zinc-blende GeSi, bromine-for-germanium substitution (Br_{Ge}) / HSE06 hybrid DFT (remark: a lower state may be missing) / full width at half maximum of the emission band at 300 K for hole capture at charge 0: 0.25 eV
a-TiO₂ (4.1 OH/nm²), reaction Ru(tmm)(CO)3 → Ru(tmm)(CO)2* + CO (Ru(tmm)(CO)3 = tricarbonyl(trimethylenemethane)ruthenium) at a full inhibitor layer of ethanol (bound by EtOH + OH* → C2H5O* + H2O; 4.1 per nm²), 1.46 nm² supercell / optB88-vdW//r2SCAN+rVV10 (remark: not checked against measurements; one patch of a glass that a learned potential made) / TS energy relative to separated reactants: 1.14 eV / surface reaction barrier starting from the adsorbed state: 1.99 eV / ΔETS, inhibited minus uninhibited surface, each at its best site: 0.42 eV / energy change of reaction from isolated reactants to adsorbed products: 0.46 eV / energy of the separated products relative to the separated reactants: 0.70 eV
slab model of the cubic ZrO₂ (111) surface (Fm-3m, free-standing, 5 cation layers), 4 H₂O adsorbed on each surface per 45 Å² cell / one-shot HSE06 on r2SCAN+rVV10 orbitals and geometries (remark: not checked against measurements; the film left that phase as it relaxed, and what it became depends on the search) / slab energy in excess of the bulk crystal and free H₂O at 0 K, divided by the total area of both surfaces: -0.471 J/m² / E − E_ref (ref.: bulk monoclinic P21/c with isolated H₂O at 0 K): 42.9 meV per cation
trigonal tantalum heminitride (P3̄1m, #162), vacancy-mediated migration of manganese, substituting for Ta, as a complex with a vacant Ta site / optB86b-vdW on r2SCAN geometries (remark: not checked against measurements) / Eb(solute–vacancy), with Eb > 0 for attraction: 0.27 eV